Calculated properties

Within r²SCAN+D4, Ba2 Mg1 Sr8 [C2/m, #12] is found to have a density of states within about 0.4 eV of the Fermi level of 1.360 states/eV per atom.
The neutral V$_\text{Ge}$ defect in Ge1 Ir3 [I4/mcm, #140] (supercell of 32 atoms) was studied in r2SCAN meta-GGA, where its density of states within about 0.4 eV of the Fermi level equals 0.771 states/eV per atom.
Within r²SCAN+rVV10, the Pt$_\text{Ti}$ defect in Ag1 Ti2 [I4/mmm, #139] (on 1 of 18 sublattice sites) is found to have a density of states within about 0.4 eV of the Fermi level of 0.795 states/eV per atom.
Pt substituting for Rh in RhCoNiAl3 [P4mm] (1 in 4) was studied in r2SCAN meta-GGA, where its density of states within about 0.4 eV of the Fermi level equals 0.321 states/eV per atom, its spin polarisation near the Fermi level equals 10.69 % and its largest spin moment on one atom equals 0.894 μB.
TiPdNi4 [F-43m] was studied in r²SCAN+rVV10, where its density of states within about 0.4 eV of the Fermi level equals 0.995 states/eV per atom.
Mo5 V4 [C2/m, #12] was studied in HSE06 hybrid DFT, where its density of states within about 0.4 eV of the Fermi level equals 0.570 states/eV per atom.
Au2 Nb1 [P6/mmm, #191] was studied in SG4, where its density of states within about 0.4 eV of the Fermi level equals 0.354 states/eV per atom.
Within DFT (PBEsol), As1 Cu1 Mg1 [P3m1, #156] (remark: doubtful: the average over energy may be far from the value at the Fermi level itself, and can even change the other way) is found to have a density of states within about 0.4 eV of the Fermi level of 0.153 states/eV per atom.
The neutral Au$_\text{Pd}$ defect in Au3 Mn2 Pd1 [Cmmm, #65] (supercell of 36 atoms) was studied in r2SCAN meta-GGA, where its density of states within about 0.4 eV of the Fermi level equals 0.380 states/eV per atom, its net spin moment of the cell equals 0.000 μB and its largest spin moment on one atom equals 4.376 μB.
Within MS2, the Mo$_\text{Ta}$ defect in C15 TaCr$_2$ (25% Mo doping) is found to have a density of states within about 0.4 eV of the Fermi level of 1.055 states/eV per atom.
Within HSE06 hybrid DFT, auricupride (AuCu$_3$) is found to have a density of states within about 0.4 eV of the Fermi level of 0.231 states/eV per atom.
Within DFT (PBEsol), Pb substituting for Sn (6-fold site) in Ir2PdSn4 [R-3m] (1 in 16) is found to have a density of states within about 0.4 eV of the Fermi level of 0.428 states/eV per atom.
CrCo5As [P4/mmm] was studied in MS-PBEl (remark: doubtful), where its density of states within about 0.4 eV of the Fermi level equals 0.776 states/eV per atom, its spin polarisation near the Fermi level equals -62.42 % and its largest spin moment on one atom equals 2.032 μB.
Within BEEF-vdW, SrPdZnGe2 [I-4m2] is found to have a density of states within about 0.4 eV of the Fermi level of 0.338 states/eV per atom.
Within HSE06 hybrid DFT, the neutral Al$_\text{Hf}$ defect in Al3 Ga1 Hf2 [R$\bar{3}$m, #166] (supercell of 24 atoms) is found to have a density of states within about 0.4 eV of the Fermi level of 0.298 states/eV per atom.
Within MS-PBEl, TiMo3N4 [P63/mmc] is found to have a density of states within about 0.4 eV of the Fermi level of 0.444 states/eV per atom.
Rb2Mo3As3 [P-6m2] was studied in BEEF-vdW, where its density of states within about 0.4 eV of the Fermi level equals 0.567 states/eV per atom.
Al1 Bi1 La6 [P4/mmm, #123] was studied in DFT-LDA, where its density of states within about 0.4 eV of the Fermi level equals 1.132 states/eV per atom.
A neutral Ir vacancy in Y2Ir3Rh [R-3m] (24-atom cell) was studied in DFT-LDA, where its density of states within about 0.4 eV of the Fermi level equals 0.720 states/eV per atom.
Within DFT-LDA, BaIrNiCu [R3m] is found to have a density of states within about 0.4 eV of the Fermi level of 0.918 states/eV per atom.
Within DFT (PBEsol), the Lu$_\text{Mo}$ defect (site 1 of 2) in Mo1 N1 [P6$_3$/mmc, #194] (6.25% Lu doping) is found to have a density of states within about 0.4 eV of the Fermi level of 0.402 states/eV per atom.
A neutral H interstitial in Ba2Ti5O9 [P4/mmm] (32-atom cell) was studied in HSE12s, where its density of states within about 0.4 eV of the Fermi level equals 0.214 states/eV per atom.
The neutral Ag$_\text{In}$ defect in Ag2 Ga1 In1 Sr1 [Imm2, #44] (supercell of 25 atoms) was studied in r2SCAN meta-GGA, where its density of states within about 0.4 eV of the Fermi level equals 0.440 states/eV per atom.
Within DFT (PBEsol), the neutral V$_\text{Mg}$ defect (11-fold site) in Mg5 Sn2 [C2/c, #15] (supercell of 28 atoms) is found to have a density of states within about 0.4 eV of the Fermi level of 0.354 states/eV per atom.